Task: estimate the DFT-LDA result for VMnB6 (space group Cm).
Answer: near-Fermi-level density of states (DOS, window half-width ≈ 0.2 eV) 0.332 states/eV per atom, DOS spin polarization near EF 4.95 % and largest atomic spin magnetic moment 0.732 μB

Task: estimate the WC result for SiC (silicon carbide) (space group P3m1).
Answer: near-Fermi-level density of states (DOS, window half-width ≈ 0.2 eV) 0.193 states/eV per atom

Q: What does DFT-LDA give for KZrTe2 (space group R3m)?
A: The near-Fermi-level density of states (DOS, window half-width ≈ 0.2 eV) is 0.499 states/eV per atom and the mean Fermi speed is 4.397 10⁵ m/s.

Task: estimate the rev-vdW-DF2 result for SnNb7 (space group I4/mmm).
Answer: near-Fermi-level density of states (DOS, window half-width ≈ 0.2 eV) 1.184 states/eV per atom

Task: estimate the DFT (r2SCAN) result for NaAuF4 (sodium tetrafluoroaurate) (space group P4/mmm).
Answer: near-Fermi-level density of states (DOS, window half-width ≈ 0.2 eV) 0.157 states/eV per atom

Task: estimate the DFT (PBEsol) result for Ru2CuAl (space group P2/m).
Answer: near-Fermi-level density of states (DOS, window half-width ≈ 0.2 eV) 0.941 states/eV per atom

Task: estimate the DFT (PBEsol) result for InZn4Pt2Si (space group P-6m2).
Answer: near-Fermi-level density of states (DOS, window half-width ≈ 0.2 eV) 0.193 states/eV per atom

Task: estimate the WC result for ScTa6Nb2 (space group P-3m1) (remark: doubtful).
Answer: near-Fermi-level density of states (DOS, window half-width ≈ 0.2 eV) 1.245 states/eV per atom

Task: estimate the DFT (PBEsol) result for Ir6NiRu (space group Cmmm) (remark: doubtful: the average over energy may be far from the value at the Fermi level itself, and can even change the other way).
Answer: near-Fermi-level density of states (DOS, window half-width ≈ 0.2 eV) 1.108 states/eV per atom

Q: What does HSE06+D3(BJ) give for SeTe (space group C2/m) (+2% equibiaxial strain in (001))?
A: The near-Fermi-level density of states (DOS, window half-width ≈ 0.2 eV) is 0.245 states/eV per atom and the mean Fermi speed is 9.065 10⁵ m/s.

Task: estimate the mTASK result for TaMgO3 (space group Cmcm).
Answer: near-Fermi-level density of states (DOS, window half-width ≈ 0.2 eV) 0.128 states/eV per atom

Q: What does HSE06+D3(BJ) give for 6R-tantalum diselenide (space group R3m) (external pressure of 3 GPa)?
A: The near-Fermi-level density of states (DOS, window half-width ≈ 0.2 eV) is 0.413 states/eV per atom.